{"formula": "Cd₄Zn₂Se₅Te", "sg": "No. 8", "xc": "DFT-r2SCAN", "cell length a [Å]": 15.84, "b-axis lattice constant [Å]": 4.267, "cell length c [Å]": 10.21}
{"formula": "TaNb₃C₂", "sg": "No. 26", "xc": "DFT-r2SCAN", "density [g cm⁻³]": 9.557, "mean nearest-neighbour distance [Å]": 2.176, "cell length a [Å]": 3.088, "b-axis lattice constant [Å]": 4.967, "cell length c [Å]": 10.96, "mean Nb–neighbor distance (3 nearest neighbors) [Å]": 2.194}
{"formula": "Sc₆FeSe₂ (101̄0)", "sg": "No. 189", "case": "6.3 Å thick layer", "xc": "DFT-r2SCAN", "density of states N(E) averaged over approximately EF ± 0.2 eV [states/eV per atom]": 0.970}
{"formula": "Au₃Cu₅Sn₈", "sg": "No. 164", "xc": "optB86b-vdW", "density of states N(E) averaged over approximately EF ± 0.4 eV [states/eV per atom]": 0.349}
{"formula": "Ga₂SSe₂", "sg": "No. 44", "case": "neutral selenium-site vacancy, 45 atoms per supercell", "xc": "DFT-HSE06", "average outward displacement of the defect's nearest neighbors [Å]": -0.121, "greatest distance moved by any host atom [Å]": 0.723}
{"formula": "Sr₂Pt₄NiGe₃", "sg": "No. 115", "xc": "MACE-MPA-0 (machine-learned potential)", "elastic constant C44 [GPa]": 23.88, "Poisson's ratio (Voigt–Reuss–Hill average)": 0.419}
{"formula": "Sn₅PbSiO₈", "sg": "No. 115", "case": "dopant pair: middle", "xc": "DFT-r2SCAN", "remark": "doubtful: the cells may differ in a second way, such as a distortion that only some of them made, so their differences needn't come from the stated change", "energy of the pair relative to the two isolated defects [eV]": 0.050}
{"formula": "ZrS2", "sg": "R-3m", "xc": "r2SCAN+D3(BJ)", "mean atomic volume [Å3/atom]": 23}
{"formula": "Al5P2Sb3", "sg": "I-4m2", "case": "(100) surface, 4.2 Å film", "xc": "mBEEF", "calculated band gap [eV]": 1.6}
{"formula": "Sc₂NiAl₄Ge₂ (101)", "sg": "No. 139", "case": "7.8 Å thick layer", "xc": "DFT (LDA)", "remark": "doubtful: it includes the strain energy of another functional's geometry", "surface energy per unit area [J/m²]": 1.6}
{"formula": "La₃RuIn (101̄0)", "sg": "No. 194", "case": "6.5 Å thick layer", "xc": "r2SCAN+rVV10", "density of states N(E) averaged over approximately EF ± 0.2 eV [states/eV per atom]": 1.016}
{"formula": "MgPd6Zn5", "sg": "Cmmm", "case": "(010) surface, 6.1 Å film", "xc": "DFT-r2SCAN", "electron work function [eV]": 4.5}
{"formula": "Ta₅Ni₈", "sg": "No. 166", "xc": "MACE-MPA-0 (machine-learned potential)", "elastic constant C44 [GPa]": 49.19, "Poisson's ratio (Voigt–Reuss–Hill average)": 0.336, "polycrystalline longitudinal sound velocity [km/s]": 4.747, "transverse wave speed cT in a polycrystalline solid [km/s]": 2.360, "Debye temperature from elastic constants [K]": 330.0}
{"formula": "CdZn₂Te₃", "sg": "No. 44", "xc": "PET-OMat-S (machine-learned potential)", "mean atomic volume [Å3/atom]": 32}
{"formula": "AgAl7", "sg": "R-3m", "case": "(11-20) surface, 4.3 Å film", "xc": "DFT-r2SCAN", "density of states N(E) averaged over approximately EF ± 0.2 eV [states/eV per atom]": 0.393}
{"formula": "Pb₂SSe", "sg": "No. 47", "case": "chlorine at the selenium position (site 2 of 2), site fraction 1/6", "xc": "MACE-MPA-0 (machine-learned potential)", "substitutional energy [eV]": -0.6}
{"formula": "Ta₃Nb₄CN₆", "sg": "No. 107", "case": "antimony at the niobium position (site 3 of 4), Sb doping level: 12.5%", "xc": "r2SCAN+SOC", "density of states N(E) averaged over approximately EF ± 0.4 eV [states/eV per atom]": 0.403}
{"formula": "Y₃Si₄", "sg": "No. 63", "case": "neutral neon in an interstitial position, 28 atoms per supercell", "xc": "DFT-r2SCAN", "density of states N(E) averaged over approximately EF ± 0.4 eV [states/eV per atom]": 0.347}
{"formula": "In₂O₃ (010)", "sg": "No. 60", "case": "8.3 Å thick layer", "xc": "DFT (LDA)", "remark": "doubtful: it includes the strain energy of another functional's geometry", "surface energy per unit area [J/m²]": 1.6}
{"formula": "AgCu₂ (112̄0)", "sg": "No. 151", "case": "8.4 Å thick layer", "xc": "HSEsol", "remark": "doubtful: it includes the strain energy of another functional's geometry", "surface energy per unit area [J/m²]": 1.4}
{"formula": "LiAg₄Cu", "sg": "No. 38", "xc": "PET-MAD-S 1.6 (machine-learned potential)", "bulk modulus [GPa]": 81}
{"formula": "HgBiAs", "case": "thin film exposing the (112̄0) face, ~8 Å thick, outermost Hg replaced by Cd", "xc": "DFT-PBEsol", "electron affinity [eV]": 3.9}
{"formula": "Sc₃Au₃ZnSn₂", "sg": "No. 38", "xc": "DFT-r2SCAN", "remark": "doubtful: the cell and its end members may not have kept one structure", "alloy formation enthalpy from the P6̄2m parent compounds ScAuSn and ScAuZn [meV/atom]": -37.31}
{"formula": "La₃Ni₃Ge₂", "case": "thin film exposing the (001) face, approximately 8 Å thick, indexed in the ordered unit cell, with Y on the outermost La sites", "xc": "DFT-PBEsol", "electron work function [eV]": 4.2}
{"formula": "MgZn₂ (001)", "sg": "No. 15", "case": "9.6 Å thick layer", "xc": "DFT-PBEsol", "surface energy per unit area [J/m²]": 0.6}
{"formula": "Mg₂Cd₃Se₃Te₂ (112̄0)", "sg": "No. 160", "case": "4.4 Å thick layer", "xc": "TM", "remark": "doubtful: it includes the strain energy of another functional's geometry", "surface energy per unit area [J/m²]": 0.3}
{"formula": "In2Al9GeAs2Sb10", "sg": "Pm", "case": "close pair", "xc": "MACE-MPA-0 (machine-learned potential)", "remark": "doubtful: the cell, or its vacuum, may be too small for this result", "energy of the pair relative to the two isolated defects [eV]": 0.009}
{"formula": "MnPdPtO₆", "sg": "No. 149", "xc": "DFT-HSE06", "calculated band gap [eV]": 2.2}
{"formula": "geikielite (MgTiO₃)", "case": "indium at the magnesium position, site fraction 1/8", "xc": "DFT-PBEsol", "substitutional energy [eV]": 4.1}
{"formula": "Mn2TiSe4", "sg": "Cm", "case": "(010) surface, 8.7 Å film", "xc": "HISS", "magnetization M [μB per atom]": 1.4}
{"formula": "DyAsO₄ (110)", "sg": "No. 141", "case": "5.0 Å thick layer", "xc": "DFT-HSE06", "remark": "doubtful", "calculated band gap [eV]": 5.3}
{"formula": "WMo8", "sg": "I4/mmm", "case": "(100) surface, 9.4 Å film", "xc": "optPBE-vdW", "density of states N(E) averaged over approximately EF ± 0.2 eV [states/eV per atom]": 0.966}